Calculations on the gas-phase reaction HfCl4 + Si(OSiH3)3 → HfCl3 + SiCl(OSiH3)3 (second reactant: a molecular model of an E′ centre, which is a threefold Si with an unpaired electron; surface modeled: silica) with transition-state theory with Eckart tunneling on ωB97M-V//ωB97X-D3(BJ) (remark: not checked against measurements; another of the model's groups binds in the highest saddle, which may lie too low; overstated, as the saddle lies below the reactants; strong spin-orbit coupling is left out) yield a log10(k∞/k_coll) at 100 °C of -4.3, a log10(k∞/k_coll) at 200 °C of -4.9, a log10(k∞/k_coll) at 300 °C of -5.2 and a log10(k∞/k_coll) at 400 °C of -5.3.

Calculations on the reaction Ga(CH3)3(g) + SiH4(g) → Ga(SiH3)(CH3)2(g) + CH4(g) with transition-state theory with Eckart tunneling on ωB97M-V//ωB97X-D3(BJ) (remark: not checked against measurements) yield a log10(k∞/k_coll) at 100 °C of -24.3, a log10(k∞/k_coll) at 200 °C of -20.0, a log10(k∞/k_coll) at 300 °C of -17.1 and a log10(k∞/k_coll) at 400 °C of -15.1.

With transition-state theory with Eckart tunneling on ωB97M-V//ωB97X-D3(BJ), we obtain for the gas-phase oxidative addition Pt(CH2CHCH2)2 + H2 → PtH2(CH2CHCH2)2 (remark: this method missed its lab check on rates; may be far slower at low pressure) a log10(k∞/k_coll) at 100 °C of -13.8, a log10(k∞/k_coll) at 200 °C of -11.5, a log10(k∞/k_coll) at 300 °C of -10.1 and a log10(k∞/k_coll) at 400 °C of -9.1.

Calculations on the reaction Mo(C6H6)2 → C12H11Mo* + H* (by C-H scission, on the surface's metal atoms) at a full inhibitor layer of bis(dimethylamino)dimethylsilane (bound by SiMe2(NMe2)2 → SiC4H12N* + C2H6N*; 1.1 per nm²) on bare TiN(100) surface (1.78 nm² periodic slab, gas held at 10 Pa) with transition-state theory on r2SCAN+rVV10 (remark: not checked against measurements; a structure isn't fully relaxed; from a constrained structure, not a true saddle; with estimated vibrations) yield a log10 of the reactive sticking probability at 250 °C of -15.4.

With transition-state theory with Eckart tunneling on ωB97M-V//ωB97X-D3(BJ), we obtain for the gas-phase reaction Al(CH3CH(CH3)O)(CH3)2 + Si(O)(OSiH3)3 → Al(CH3CH(CH2)O)(CH3)2 + Si(OH)(OSiH3)3 (second reactant: a molecular model of a non-bridging oxygen, which is an Si-O radical; surface modeled: silica) (remark: not checked against measurements; in ωB97M-V at 300 °C it's limited by collisions, so only an upper bound; the pair has a much lower bound form, so the molecule may stay on the site instead; overstated, as the saddle lies below the reactants; the pair may be trapped as a complex) a log10(k∞/k_coll) at 100 °C of 0.0, a log10(k∞/k_coll) at 200 °C of 0.0, a log10(k∞/k_coll) at 300 °C of 0.0 and a log10(k∞/k_coll) at 400 °C of -0.6.

Calculations on the reaction Hf(NO3)4 → HfN4O12* (with its ring open) at a full inhibitor layer of (dimethylamino)trimethylsilane (bound by SiMe3(NMe2) → SiC5H14N* + ½ H2; 2.0 per nm²), less one molecule per cell, on bare W(110) (1.48 nm² cell, gas at 10 Pa) with transition-state theory on r2SCAN+rVV10 (remark: not checked against measurements; an upper limit; with estimated vibrations) yield a log10 of the reactive sticking probability at 250 °C of 0.0.

Calculations on the gas-phase insertion SiHCl3 + SiF2 → SiHF2SiCl3 with transition-state theory with Eckart tunneling on ωB97M-V//ωB97X-D3(BJ) (remark: this method missed its lab check on rates; may be far slower at low pressure) yield a log10(k∞/k_coll) at 100 °C of -23.4, a log10(k∞/k_coll) at 200 °C of -19.5, a log10(k∞/k_coll) at 300 °C of -17.0 and a log10(k∞/k_coll) at 400 °C of -15.2.

With transition-state theory with Eckart tunneling on ωB97M-V//ωB97X-D3(BJ), we obtain for the gas-phase reaction HfCpCl3 + Si(NH2)4 → Hf(NHSi(NH2)3)Cl3 + CpH (second reactant: a molecular model of an amino group; surface modeled: silicon nitride) (remark: not checked against measurements; the pair has a much lower bound form, so the molecule may stay on the site instead; another of the model's groups binds in the highest saddle, which may lie too low) a log10(k∞/k_coll) at 100 °C of -14.1, a log10(k∞/k_coll) at 200 °C of -12.7, a log10(k∞/k_coll) at 300 °C of -11.7 and a log10(k∞/k_coll) at 400 °C of -11.0.

Calculations on the gas-phase protolysis Ir(MeCp)(cod) + CH3OH → Ir(CH3O)(cod) + MeCpH (MeCpH: 1-methylcyclopentadiene, cod: 1,5-cyclooctadiene) with transition-state theory with Eckart tunneling on ωB97M-V//ωB97X-D3(BJ) (remark: this method missed its lab check on rates; part of the path wasn't followed, so the barrier may be higher) yield a log10(k∞/k_coll) at 100 °C of -25.8, a log10(k∞/k_coll) at 200 °C of -20.1, a log10(k∞/k_coll) at 300 °C of -16.7 and a log10(k∞/k_coll) at 400 °C of -14.8.

With transition-state theory with Eckart tunneling on ωB97M-V//ωB97X-D3(BJ), we obtain for the gas-phase abstraction Ru(EtCp)2 + OH → Ru(cyclo[C(CH2CH2)CHCHCHCH])(EtCp) + H2O (remark: not checked against measurements) a log10(k∞/k_coll) at 100 °C of -3.6, a log10(k∞/k_coll) at 200 °C of -3.7, a log10(k∞/k_coll) at 300 °C of -3.7 and a log10(k∞/k_coll) at 400 °C of -3.8.

With transition-state theory on optB88-vdW//r2SCAN+rVV10, we obtain for the reaction Mo(C6H6)2 → C12H11Mo* + H* (by C-H scission) on bare TiSi2 (C54) (001) (1.57 nm² periodic slab, gas held at 10 Pa) (remark: r2SCAN+rVV10 missed its lab check on sticking probabilities; a lower, reacted state exists; a structure isn't fully relaxed; the saddle may be that of another motion; the slab has a lower form) a log10 of the reactive sticking probability at 250 °C of -8.3.

Calculations on the reaction O-H* + SiMe2(nOct)(NMe2) → O-SiMe2(nOct)* + HNMe2 (SiMe2(nOct)(NMe2) = (dimethylamino)dimethyl(octyl)silane) on amorphous SiO2 surface with an OH density of 4.1 nm⁻² (2.90 nm² periodic slab, gas held at 10 Pa) with transition-state theory on rev-vdW-DF2//r2SCAN+rVV10 (remark: this method missed its lab check on sticking probabilities; a lower path may exist; no saddle was found; one patch of a glass that a learned potential made; the slab has a lower form) yield a log10 of the reactive sticking probability at 250 °C of -4.0.

With transition-state theory with Eckart tunneling on ωB97M-V//ωB97X-D3(BJ) (ωB97X-V for some structures), we obtain for the addition channel of the gas-phase MoOF4 + CH3OH reaction leading to Mo(CH3O)(OH)F4 (remark: not checked against measurements; may be far slower at low pressure) a log10(k∞/k_coll) at 100 °C of -16.7, a log10(k∞/k_coll) at 200 °C of -14.4, a log10(k∞/k_coll) at 300 °C of -12.8 and a log10(k∞/k_coll) at 400 °C of -11.6.

With transition-state theory with Eckart tunneling on ωB97M-V//ωB97X-D3(BJ), we obtain for the gas-phase ligand exchange ZrF4 + Si2H6 → ZrHF3 + SiH3SiH2F (remark: not checked against measurements) a log10(k∞/k_coll) at 100 °C of -17.7, a log10(k∞/k_coll) at 200 °C of -15.0, a log10(k∞/k_coll) at 300 °C of -13.2 and a log10(k∞/k_coll) at 400 °C of -11.9.

Calculations on the gas-phase reaction Hf(CH3O)3Cp + Si(OH)(CH3)(OSiH3)2 → Hf(OSi(CH3)(OSiH3)2)(CH3O)3 + CpH (second reactant: a molecular model of a silanol beside a methyl; surface modeled: a low-k organosilicate) with transition-state theory with Eckart tunneling on ωB97M-V//ωB97X-D3(BJ) (remark: not checked against measurements; another of the model's groups binds in the highest saddle, which may lie too low) yield a log10(k∞/k_coll) at 100 °C of -12.0, a log10(k∞/k_coll) at 200 °C of -11.4, a log10(k∞/k_coll) at 300 °C of -11.0 and a log10(k∞/k_coll) at 400 °C of -10.7.

Calculations on the reaction OctSH → C8H17S* + H* (by S-H scission; OctSH = 1-octanethiol) on Ru(0001) (clean surface) (1.57 nm² periodic slab, gas held at 10 Pa) with transition-state theory on optB88-vdW//r2SCAN+rVV10 (remark: r2SCAN+rVV10 missed its lab check on sticking probabilities; an upper limit; no saddle was found) yield a log10 of the reactive sticking probability at 250 °C of 0.0.

Calculations on the gas-phase ligand exchange Ir(EtCp)(chd) + Al(CH3)3 → Ir(CH3)(chd) + Al(EtCp)(CH3)2 (chd: 1,3-cyclohexadiene) with transition-state theory with Eckart tunneling on ωB97M-V//ωB97X-D3(BJ) (remark: not checked against measurements; in ωB97M-V at 300 °C it's limited by the products' separation, so only an upper bound) yield a log10(k∞/k_coll) at 100 °C of -25.1, a log10(k∞/k_coll) at 200 °C of -19.5, a log10(k∞/k_coll) at 300 °C of -16.1 and a log10(k∞/k_coll) at 400 °C of -14.4.

With transition-state theory with Eckart tunneling on ωB97M-V//ωB97X-D3(BJ), we obtain for the gas-phase oxidative addition Ru(chd)(CO)2 + H2O → RuH(chd)(OH)(CO)2 (chd: 1,3-cyclohexadiene) (remark: this method missed its lab check on rates; part of the path wasn't followed, so the barrier may be higher; may be far slower at low pressure) a log10(k∞/k_coll) at 100 °C of -18.2, a log10(k∞/k_coll) at 200 °C of -15.3, a log10(k∞/k_coll) at 300 °C of -13.4 and a log10(k∞/k_coll) at 400 °C of -12.1.

Calculations on the reaction [C2H6N]* + HfCl4 → Cl* + [C2H6N]HfCl3* at a full inhibitor layer of (dimethylamino)trimethylsilane (bound by SiMe3(NMe2) → SiC3H9* + C2H6N*; 0.8 per nm²) on bare a-HfO2 (1.19 nm² periodic slab, gas held at 10 Pa) with transition-state theory on rev-vdW-DF2//r2SCAN+rVV10 (remark: not checked against measurements; a higher saddle may lie on the way; an upper limit; one patch of a glass that a learned potential made; with estimated vibrations) yield a log10 of the reactive sticking probability at 250 °C of 0.0.

Calculations on the reaction MoCl5 → MoCl4* + Cl* on bare NiSi(010), in the setting Pnma, whose b is the shortest axis (1.13 nm² cell, gas at 10 Pa) with transition-state theory on rev-vdW-DF2//r2SCAN+rVV10 (remark: this method missed its lab check on sticking probabilities; an upper limit; no saddle was found; the slab has a lower form) yield a log10 of the reactive sticking probability at 250 °C of 0.0.

Calculations on the gas-phase reaction between BCl3 and SiF2 yielding the insertion product BCl2SiClF2 with transition-state theory with Eckart tunneling on ωB97M-V//ωB97X-D3(BJ) (remark: this method missed its lab check on rates; may be far slower at low pressure) yield a log10(k∞/k_coll) at 100 °C of -7.2, a log10(k∞/k_coll) at 200 °C of -6.7, a log10(k∞/k_coll) at 300 °C of -6.3 and a log10(k∞/k_coll) at 400 °C of -6.0.

Calculations on the gas-phase addition Nb((CH3)3CN)(N(CH3)2)3 + SiH4 → Nb((CH3)3CNH)(N(CH3)2)3(SiH3) with transition-state theory with Eckart tunneling on ωB97M-V//ωB97X-D3(BJ) (remark: not checked against measurements; may be far slower at low pressure) yield a log10(k∞/k_coll) at 100 °C of -21.8, a log10(k∞/k_coll) at 200 °C of -18.1, a log10(k∞/k_coll) at 300 °C of -15.6 and a log10(k∞/k_coll) at 400 °C of -13.7.

With transition-state theory on optB88-vdW//r2SCAN+rVV10, we obtain for the reaction GaCl3 → GaCl2* + Cl* at a full inhibitor layer of (dimethylamino)trimethylsilane (bound by SiMe3(NMe2) → SiC5H14N* + ½ H2; 2.0 per nm²), less one molecule per cell, on Mo(110) (clean surface) (1.54 nm² periodic slab, gas held at 10 Pa) (remark: not checked against measurements; an upper limit; with estimated vibrations) a log10 of the reactive sticking probability at 250 °C of 0.0.

Calculations on the reaction O-H* + MoO2Cl2 → O-MoO2Cl* + HCl at a full inhibitor layer of trimethoxy(propyl)silane (bound by Si(nPr)(OMe)3 + H* → SiC5H13O2* + CH4O; 2.3 per nm²) on m-ZrO2(-111) hydroxylated with 4.5 bridging OH nm⁻² (1.33 nm² periodic slab, gas held at 10 Pa) with transition-state theory on rev-vdW-DF2//r2SCAN+rVV10 (remark: not checked against measurements; no saddle was found; the products lie above the transition state; with estimated vibrations) yield a log10 of the reactive sticking probability at 400 °C of -12.0.